First-principles data

PBEsol predicts that Sc5AlN6 [P3m1] (at the lattice parameters of In5AlN6) has a m_e* of 1.33 m₀. LDA gives KScO2 [I41/amd] a m_e* of 0.79 m₀. PBEsol gives ordered In1.5Ga0.5O3 [R3] (-0.75% (0001) biaxial strain) a m_e* of 0.17 m₀. AM05 gives ordered Li2Se0.25S0.75 [Pm-3m] a m_e* of 0.36 m₀. LAK predicts that ordered Mg0.75Zn0.25S [C2/m] has a m_e* of 0.37 m₀. PBEsol predicts that ordered Hf0.5Ti0.5WN2O2 [Cm] has a m_e* of 0.52 m₀. LDA gives Ge2Ga2O5 [P-3m1] a m_e* of 0.19 m₀. PBE predicts that Li2ZrWO6 [R3] (remark: doubtful) has a m_e* of 1.26 m₀. As measured, BaTiO3 (P4mm) has an electron mass of 6.5 m_e (n-type). GLLB-SC gives cubic BaTiO3 [Pm-3m] a m_e* of 0.77 m₀. PBEsol+SOC gives Na2YAuF6 [Fm-3m] a m_e* of 0.61 m₀. PBE gives HfSiC2 [R3m] (remark: doubtful) a m_e* of 0.45 m₀. r2SCAN gives LiAuCl2 [R-3m] (at the lattice parameters of LiAgCl2) a m_e* of 0.38 m₀.